Simulation summary

According to PBEsol, the point defect Se_O in GaInO4Zn in R3m, No. 160 (ordered crystal model, uncharged defect, O site in a 1 Ga/3 Zn coordination shell) (remark: its small supercell probably lowers the symmetry) has a d_Se–Zn (3 nearest Zn) of 2.31 angstrom, a longitudinal force constant Φ_L(Se–Zn) for the 3 Zn atoms nearest to Se of 7.5 eV/Å², a shortest Se–Ga interatomic distance of 2.36 angstrom and a bond-stretching force constant k between Se and its nearest Ga neighbor of 7.6 eV/Å².